Ba2CuO6W (Fm-3m), applied [110]–[001] shear of +2.4% by PBEsol (remark: doubtful) => net magnetic moment μ 0.10 μB per atom
WVSe2Te2 (P-6m2), on the lattice of WMoSe2Te2 by LDA => net magnetic moment μ 0.14 μB per atom